First-principles data

Sr2IrCu (R3m) was studied in MACE-MPA-0 (machine-learned potential), where its polycrystalline shear modulus in the Voigt-Reuss-Hill approximation equals 12.36 GPa, its Hill Young's modulus EH equals 31.91 GPa, its C11 equals 79.54 GPa, its C12 equals 32.95 GPa, its C13 equals 7.02 GPa and its C33 equals 24.75 GPa.
Within MACE-MPA-0 (machine-learned potential), orthorhombic Al1 Hg3 La3 Mg2 Y3 (Imm2, #44) is found to have a polycrystalline shear modulus in the Voigt-Reuss-Hill approximation of 18.25 GPa, a Hill Young's modulus EH of 48.50 GPa, a Poisson's ratio (Voigt–Reuss–Hill average) of 0.328, a polycrystalline longitudinal elastic wave velocity vl of 3.264 km/s, an aggregate shear-wave velocity VS of 1.650 km/s and an elastic Debye temperature θD of 181.2 K.
triclinic Mg4 S5 Se3 Zn4 (P1, #1) was studied in PET-OMat-S+D3(BJ) (machine-learned potential), where its polycrystalline shear modulus in the Voigt-Reuss-Hill approximation equals 21.42 GPa, its Hill Young's modulus EH equals 57.63 GPa, its max. Γ phonon freq. (computed cell) equals 366.0 cm⁻¹, its mixing energy relative to MgZnS2 and MgZnSe2 in the Pna21 structure equals 1.236 meV per atom, its Poisson's ratio (Voigt–Reuss–Hill average) equals 0.345 and its polycrystalline longitudinal elastic wave velocity vl equals 5.048 km/s.
Zn4TeSe3 (Cm) was studied in MACE-MPA-0 (machine-learned potential) (remark: doubtful: this method may have relaxed the cell to another structure than the given one), where its polycrystalline shear modulus in the Voigt-Reuss-Hill approximation equals 10.34 GPa, its Hill Young's modulus EH equals 25.79 GPa, its max. Γ phonon freq. (computed cell) equals 230.8 cm⁻¹ and its mixing energy relative to ZnSe and ZnTe in the I4/m structure equals 6.148 meV per atom.
cubic C4 Hf1 V3 (Pm-3m, #221) was studied in GFN1-xTB (tight binding), where its polycrystalline shear modulus in the Voigt-Reuss-Hill approximation equals 113.3 GPa, its Hill Young's modulus EH equals 291.7 GPa, its C11 equals 493.8 GPa, its C12 equals 95.65 GPa, its C44 equals 76.28 GPa and its Poisson's ratio (Voigt–Reuss–Hill average) equals 0.287.
Within PET-OMat-S (machine-learned potential), hexagonal Mo1 Si1 Ti1 (P-62m, #189) is found to have a polycrystalline shear modulus in the Voigt-Reuss-Hill approximation of 83.38 GPa, a Hill Young's modulus EH of 217.4 GPa, a C11 of 312.3 GPa, a C12 of 143.7 GPa, a C13 of 130.0 GPa and a C33 of 243.8 GPa.
hexagonal Ba1 Pd1 Sn1 (P63/mmc, #194) was studied in MACE-MPA-0 (machine-learned potential), where its polycrystalline shear modulus in the Voigt-Reuss-Hill approximation equals 6.24 GPa, its Hill Young's modulus EH equals 17.73 GPa, its C11 equals 60.27 GPa, its C12 equals 58.82 GPa, its C13 equals 16.98 GPa and its C33 equals 46.31 GPa.
Within PET-OMAD-S (machine-learned potential), tetragonal S5 Sn1 Sr4 (I4/mmm, #139) is found to have a polycrystalline shear modulus in the Voigt-Reuss-Hill approximation of 31.04 GPa, a Hill Young's modulus EH of 78.03 GPa, a C11 of 93.58 GPa, a C12 of 48.50 GPa, a C13 of 18.70 GPa and a C33 of 122.7 GPa.
Ca8AgAu3 (P422) was studied in PBEsol, where its polycrystalline shear modulus in the Voigt-Reuss-Hill approximation equals 15.54 GPa, its Hill Young's modulus EH equals 40.92 GPa, its C11 equals 61.80 GPa, its C12 equals 26.27 GPa, its C13 equals 27.46 GPa and its C33 equals 49.94 GPa.
Within PET-OMat-S+D3(BJ) (machine-learned potential), cubic Be1 Mg3 S4 (P-43m, #215) is found to have a polycrystalline shear modulus in the Voigt-Reuss-Hill approximation of 25.30 GPa, a Hill Young's modulus EH of 67.46 GPa, a C11 of 89.31 GPa, a C12 of 56.65 GPa, a C44 of 33.92 GPa and a max. Γ phonon freq. (computed cell) of 487.9 cm⁻¹.
monoclinic I7 Pb1 Sc1 Sn1 (Cm, #8) was studied in PBEsol, where its polycrystalline shear modulus in the Voigt-Reuss-Hill approximation equals 8.56 GPa, its Hill Young's modulus EH equals 21.00 GPa, its Poisson's ratio (Voigt–Reuss–Hill average) equals 0.226, its polycrystalline longitudinal elastic wave velocity vl equals 2.095 km/s and its aggregate shear-wave velocity VS equals 1.246 km/s.
Within MACE-MPA-0 (machine-learned potential), orthorhombic B2 Fe2 Ga1 (Cmmm, #65) is found to have a polycrystalline shear modulus in the Voigt-Reuss-Hill approximation of 101.7 GPa, a Hill Young's modulus EH of 256.8 GPa, a Poisson's ratio (Voigt–Reuss–Hill average) of 0.263, a polycrystalline longitudinal elastic wave velocity vl of 6.487 km/s, an aggregate shear-wave velocity VS of 3.680 km/s and an elastic Debye temperature θD of 586.1 K.
tetragonal As2 Ga4 P1 Sb1 (P-4m2, #115) was studied in PET-OMat-S (machine-learned potential), where its polycrystalline shear modulus in the Voigt-Reuss-Hill approximation equals 36.71 GPa, its Hill Young's modulus EH equals 90.91 GPa, its C11 equals 112.8 GPa, its C12 equals 20.93 GPa, its C13 equals 40.55 GPa and its C33 equals 91.16 GPa.
rhombohedral Al3 Fe1 Y1 Zr1 (R3m, #160) was studied in PET-OMat-S (machine-learned potential), where its polycrystalline shear modulus in the Voigt-Reuss-Hill approximation equals 58.33 GPa, its Hill Young's modulus EH equals 145.8 GPa, its C11 equals 167.9 GPa, its C12 equals 62.37 GPa, its C13 equals 55.89 GPa and its C33 equals 189.0 GPa.
Within MACE-MPA-0 (machine-learned potential), MgCdHgZnSe4 (Pm) is found to have a polycrystalline shear modulus in the Voigt-Reuss-Hill approximation of 16.14 GPa, a Hill Young's modulus EH of 43.13 GPa, a Poisson's ratio (Voigt–Reuss–Hill average) of 0.336, a polycrystalline longitudinal elastic wave velocity vl of 3.496 km/s, an aggregate shear-wave velocity VS of 1.738 km/s and an elastic Debye temperature θD of 191.4 K.
orthorhombic Bi1 Ga1 In5 P5 (Pmm2, #25) was studied in GFN1-xTB (tight binding), where its polycrystalline shear modulus in the Voigt-Reuss-Hill approximation equals 18.90 GPa, its Hill Young's modulus EH equals 51.50 GPa, its Poisson's ratio (Voigt–Reuss–Hill average) equals 0.362, its polycrystalline longitudinal elastic wave velocity vl equals 4.175 km/s, its aggregate shear-wave velocity VS equals 1.940 km/s and its elastic Debye temperature θD equals 214.8 K.
Within PET-OMAD-S (machine-learned potential), cubic Mg1 Rh1 Sc1 Sn1 (F-43m, #216) is found to have a polycrystalline shear modulus in the Voigt-Reuss-Hill approximation of 21.11 GPa, a Hill Young's modulus EH of 59.11 GPa, a C11 of 106.9 GPa, a C12 of 94.38 GPa, a C44 of 44.60 GPa and a Poisson's ratio (Voigt–Reuss–Hill average) of 0.400.
Within SevenNet-l3i5 (machine-learned potential), tetragonal Ac1 Li1 Pb2 Se4 (I4/mmm, #139) is found to have a polycrystalline shear modulus in the Voigt-Reuss-Hill approximation of 21.13 GPa, a Hill Young's modulus EH of 53.69 GPa, a C11 of 99.80 GPa, a C12 of 15.14 GPa, a C13 of 13.22 GPa and a C33 of 72.30 GPa.
Within PET-OMAD-S (machine-learned potential), monoclinic Ge2 La6 S1 Se3 (C2, #5) is found to have a polycrystalline shear modulus in the Voigt-Reuss-Hill approximation of 20.35 GPa, a Hill Young's modulus EH of 55.51 GPa, a max. Γ phonon freq. (computed cell) of 200.9 cm⁻¹, a mixing energy relative to La3GeSe2 and La3GeS2 in the Immm structure of 0.213 meV per atom, a Poisson's ratio (Voigt–Reuss–Hill average) of 0.364 and a polycrystalline longitudinal elastic wave velocity vl of 3.926 km/s.
Within PET-OMat-S (machine-learned potential), cubic Mo6 O1 Sn2 (Fm-3m, #225) is found to have a polycrystalline shear modulus in the Voigt-Reuss-Hill approximation of 50.95 GPa, a Hill Young's modulus EH of 138.2 GPa, a C11 of 233.0 GPa, a C12 of 124.5 GPa, a C44 of 48.84 GPa and a Poisson's ratio (Voigt–Reuss–Hill average) of 0.357.
BaCuBiSe3 (P21/m) was studied in PBEsol, where its polycrystalline shear modulus in the Voigt-Reuss-Hill approximation equals 23.34 GPa, its Hill Young's modulus EH equals 59.36 GPa, its Poisson's ratio (Voigt–Reuss–Hill average) equals 0.272, its polycrystalline longitudinal elastic wave velocity vl equals 3.364 km/s and its aggregate shear-wave velocity VS equals 1.883 km/s.
Within PET-MAD-S 1.6+D3(BJ) (machine-learned potential), triclinic Al1 Cd1 Ga1 S1 Te3 (P1, #1) is found to have a polycrystalline shear modulus in the Voigt-Reuss-Hill approximation of 19.04 GPa, a Hill Young's modulus EH of 48.26 GPa, a max. Γ phonon freq. (computed cell) of 407.2 cm⁻¹, a Poisson's ratio (Voigt–Reuss–Hill average) of 0.267, a polycrystalline longitudinal elastic wave velocity vl of 3.463 km/s and an aggregate shear-wave velocity VS of 1.952 km/s.
Within PET-OMat-S (machine-learned potential), orthorhombic Be1 Hg1 Te3 Zn1 (Imm2, #44) is found to have a polycrystalline shear modulus in the Voigt-Reuss-Hill approximation of 22.27 GPa, a Hill Young's modulus EH of 57.06 GPa, a Poisson's ratio (Voigt–Reuss–Hill average) of 0.281, a polycrystalline longitudinal elastic wave velocity vl of 3.431 km/s, an aggregate shear-wave velocity VS of 1.894 km/s and an elastic Debye temperature θD of 203.8 K.
Within PET-OMAD-S (machine-learned potential), hexagonal Sc1 Ti5 (P-62m, #189) is found to have a polycrystalline shear modulus in the Voigt-Reuss-Hill approximation of 40.52 GPa, a Hill Young's modulus EH of 105.7 GPa, a C11 of 138.6 GPa, a C12 of 63.24 GPa, a C13 of 57.92 GPa and a C33 of 177.6 GPa.
Within SevenNet-l3i5 (machine-learned potential), rhombohedral I1 K1 O6 Sr2 (R-3, #148) is found to have a polycrystalline shear modulus in the Voigt-Reuss-Hill approximation of 21.69 GPa, a Hill Young's modulus EH of 56.64 GPa, a C11 of 104.1 GPa, a C12 of 37.72 GPa, a C13 of 15.71 GPa and a C33 of 93.94 GPa.
tetragonal As1 Si1 Ta1 (P4/nmm, #129) was studied in PET-OMAD-S (machine-learned potential), where its polycrystalline shear modulus in the Voigt-Reuss-Hill approximation equals 94.72 GPa, its Hill Young's modulus EH equals 237.9 GPa, its C11 equals 242.2 GPa, its C12 equals 125.4 GPa, its C13 equals 104.5 GPa and its C33 equals 311.1 GPa.
Ti5SnIn2O2 (I4/mmm) was studied in MACE-MPA-0 (machine-learned potential), where its polycrystalline shear modulus in the Voigt-Reuss-Hill approximation equals 35.76 GPa, its Hill Young's modulus EH equals 97.90 GPa, its max. Γ phonon freq. (computed cell) equals 418.9 cm⁻¹, its Poisson's ratio (Voigt–Reuss–Hill average) equals 0.369, its polycrystalline longitudinal elastic wave velocity vl equals 5.158 km/s and its aggregate shear-wave velocity VS equals 2.351 km/s.
tetragonal Mn1 N2 Ni5 Sn2 (I4/mmm, #139) was studied in SevenNet-l3i5 (machine-learned potential), where its polycrystalline shear modulus in the Voigt-Reuss-Hill approximation equals 31.76 GPa, its Hill Young's modulus EH equals 89.22 GPa, its max. Γ phonon freq. (computed cell) equals 569.6 cm⁻¹, its Poisson's ratio (Voigt–Reuss–Hill average) equals 0.405, its polycrystalline longitudinal elastic wave velocity vl equals 4.832 km/s and its aggregate shear-wave velocity VS equals 1.933 km/s.
orthorhombic Ba1 Hg1 Sb2 Sr1 (Cmc21, #36) was studied in PBEsol+D3(BJ), where its polycrystalline shear modulus in the Voigt-Reuss-Hill approximation equals 22.65 GPa, its Hill Young's modulus EH equals 58.25 GPa, its Poisson's ratio (Voigt–Reuss–Hill average) equals 0.286, its polycrystalline longitudinal elastic wave velocity vl equals 3.265 km/s, its aggregate shear-wave velocity VS equals 1.787 km/s and its elastic Debye temperature θD equals 188.2 K.
cubic In1 Pt4 Sn7 (P-43m, #215) was studied in PBEsol, where its polycrystalline shear modulus in the Voigt-Reuss-Hill approximation equals 35.03 GPa, its Hill Young's modulus EH equals 94.89 GPa, its max. Γ phonon freq. (computed cell) equals 179.0 cm⁻¹, its Poisson's ratio (Voigt–Reuss–Hill average) equals 0.354, its polycrystalline longitudinal elastic wave velocity vl equals 3.796 km/s and its aggregate shear-wave velocity VS equals 1.804 km/s.
Within SevenNet-l3i5+D3(BJ) (machine-learned potential), rhombohedral O6 Pb1 Ti1 Zn2 (R3, #146) is found to have a polycrystalline shear modulus in the Voigt-Reuss-Hill approximation of 56.75 GPa, a Hill Young's modulus EH of 152.6 GPa, a C11 of 266.7 GPa, a C12 of 143.8 GPa, a C13 of 112.4 GPa and a C33 of 215.2 GPa.
B2Al2PAs3 (Cm) was studied in PET-OMat-S+D3(BJ) (machine-learned potential), where its polycrystalline shear modulus in the Voigt-Reuss-Hill approximation equals 63.64 GPa, its Hill Young's modulus EH equals 154.6 GPa, its Poisson's ratio (Voigt–Reuss–Hill average) equals 0.215, its empirically estimated Vickers hardness equals 9.609 GPa, its polycrystalline longitudinal elastic wave velocity vl equals 6.678 km/s and its aggregate shear-wave velocity VS equals 4.024 km/s.